Calculated properties

hydroxylated hexagonal La₂O₃(0001) with a surface OH concentration of 10.0 × 10¹⁴ cm⁻², O atom (in AlClHO; bonded to H and Al; accepting an H bond from O) of the adsorbed product of the step O-AlCl2* + H2O → O-AlCl(OH)* + HCl (earlier: AlCl3 monomer binds at O-H and loses Cl as HCl), coverage 0.83 per nm² by r2SCAN on r2SCAN+rVV10 geometries (remark: one of several forms of this termination; the surface is metastable, as it has a lower form; the product may have lower forms) -> initial-state Bader charge of O (no core hole) -1.47 e
(1̄11)-oriented monoclinic HfO₂ with a hydroxylated surface holding 2.3 terminal OH, 2.3 bridged OH and 2.3 H₂O per square nanometre, surface O atom (bonded to 3 Hf, and to Mg of the adsorbate; 1.8 Å below the adsorbate-free surface's top heavy atom) beside the adsorbed product of the step O-H* + MgCp2 → O-Mg(C5H5)* + CpH, coverage 0.76 per nm² by r2SCAN on r2SCAN+rVV10 geometries (remark: the product may have lower forms) -> initial-state Bader charge of O (no core hole) -1.38 e, QTAIM charge of O in the presence of the core hole, including the hole's charge -0.83 e